Formula & Space group & System & Theory & Mean IS (vs. InSb) [mm/s] \\
\hline
orthorhombic KSr$_{2}$Cd$_{2}$Sb$_{3}$ & Pnma & 121Sb nuclear gamma resonance (NGR) spectrum & r2SCAN+rVV10 & 0.93 \\
monoclinic BaLa$_{5}$Sb$_{6}$ & C2/m & 121Sb nuclear gamma resonance (NGR) spectrum & r2SCAN+rVV10 & 0.82 \\
hexagonal Sm$_{3}$TiSb$_{5}$ & P6$_{3}$/mcm & 121Sb nuclear gamma resonance (NGR) spectrum & r2SCAN+rVV10 & 0.29 \\
monoclinic La$_{2}$Mn$_{3}$Sb$_{3}$O$_{14}$ & C2/m & 121Sb nuclear gamma resonance (NGR) spectrum & r2SCAN meta-GGA & 7.98 \\
monoclinic Y$_{6}$BiSb$_{3}$Te$_{2}$ & C2/m & 121Sb nuclear gamma resonance (NGR) spectrum & r2SCAN+rVV10 & 1.66 \\
tetragonal Sr$_{2}$Pt$_{4}$AuSb$_{3}$ & P$\bar{4}$m2 & 121Sb nuclear gamma resonance (NGR) spectrum & r2SCAN meta-GGA & 1.41 \\
monoclinic BaSb$_{3}$ & C2/m & 121Sb nuclear gamma resonance (NGR) spectrum & r2SCAN+rVV10 & -1.15 \\
triclinic SbI$_{5}$F$_{6}$ & P$\bar{1}$ & 121Sb nuclear gamma resonance (NGR) spectrum & r2SCAN+rVV10 & 9.85 \\
orthorhombic KAlSb$_{4}$ & Pnma & 121Sb nuclear gamma resonance (NGR) spectrum & r2SCAN+rVV10 & -1.05 \\
orthorhombic Ca$_{3}$Al$_{2}$Sb$_{4}$ & Pnnm & 121Sb nuclear gamma resonance (NGR) spectrum & r2SCAN+rVV10 & 1.22 \\
Ba2Pt4SnSb3 & P-4m2 & 121Sb Mössbauer spectrum & r2SCAN meta-GGA & 0.82 \\
orthorhombic Ba$_{3}$Pt$_{4}$Sb$_{4}$ & Immm & 121Sb nuclear gamma resonance (NGR) spectrum & r2SCAN+rVV10 & 0.54 \\
orthorhombic La$_{6}$Si$_{2}$Sb & Immm & 121Sb nuclear gamma resonance (NGR) spectrum & r2SCAN meta-GGA & 1.17 \\
hexagonal NaZn$_{4}$Sb$_{3}$ & P6$_{3}$/mmc & 121Sb nuclear gamma resonance (NGR) spectrum & r2SCAN meta-GGA & 0.64 \\
monoclinic BaPt$_{2}$Sb$_{2}$ & C2/m & 121Sb nuclear gamma resonance (NGR) spectrum & r2SCAN meta-GGA & 0.28 \\
YSb5O12 & R-3m & 121Sb Mössbauer spectrum & r2SCAN meta-GGA & 3.39 \\